Computed values

Task: estimate the r2SCAN+rVV10 result for Ir(111).
Answer: εd − EF of surface-layer Ir -2.32 eV